At the DFT-r2SCAN level, GaAlNAs (space group P3m1, no. 156) ((0001) biaxial strain, ε = +2%) shows a density of states within about 0.2 eV of the Fermi level of 0.106 states/eV per atom, an energy relative to the unstrained cell of 7.864 meV/atom and a mean in-plane stress, positive in tension of 3.713 GPa.
At the DFT-PBE level, Pb₇S₄Se₃ (space group R-3m, no. 166) (under uniaxial strain of +1.5% in the [0001] direction) shows a volume of 28 Å³ per atom.
According to DFT-HSE06, Pb₃S₂Se (space group P-3m1, no. 164) ((0001) biaxial strain, ε = -2%) has a theoretical band gap of 0.3 eV.
At the rev-vdW-DF2 level, MgSnSeTe (space group P-6m2) (at 0.5 GPa) shows a density of states within about 0.2 eV of the Fermi level of 0.566 states/eV per atom.
According to SevenNet-0 (machine-learned potential), WMoO₅ (space group Amm2, no. 38) ((001) biaxial strain, ε = +2.4%) has a volume of 15 Å³ per atom.
At the PET-OMat-S (machine-learned potential) level, Zn₂GeSiN₄ (space group Pc, no. 7) ((100) biaxial strain, ε = -0.5%) shows a volume of 11 Å³ per atom.
At the HSE06@PBE level, ZnAl₆SiN₈ (space group Pm, no. 6) (under biaxial strain of +1.5% in the (010) plane, other dimensions fixed) shows a theoretical band gap of 4.6 eV.
According to MACE-MPA-0 (machine-learned potential), AgWO₃ (space group Pm-3m, no. 221) has a lowest optical phonon at the zone centre (negative if imaginary) of 65.01 cm⁻¹.